Q: What does HSE06 ΔSCF on r²SCAN geometries give for an O atom (neighbours Ga at 1.93 Å (which has 4 O), Zn at 1.96 Å (3 O), In at 2.13 Å (5 O), In at 2.48 Å (5 O); 2.03 Å from the defect) at an O vacancy (charge +2; the missing O was bonded to 2 In and 1 Zn; nearest metals In at 1.9 Å, In at 2.3 Å, Zn at 2.4 Å, Ga at 3.4 Å and Ga at 3.5 Å) in amorphous InGaZnO4 (remark: not checked against measurements; a learned potential made the glass; includes a lasting rearrangement of the glass; without the cell's charged background, about 0.2 eV higher per unit of positive charge)?
A: The oxygen 1s core-level binding energy minus its mean value in the film without defects is 0.79 eV.